First-principles data

| crystal | lab value | method | energy of formation [eV/atom] |
|---|---|---|---|
| calcite-type CNiO$_{3}$ | formation enthalpy -664 kJ/mol, or -1.376 eV/atom (298 K) | revTPSS | -1.11 |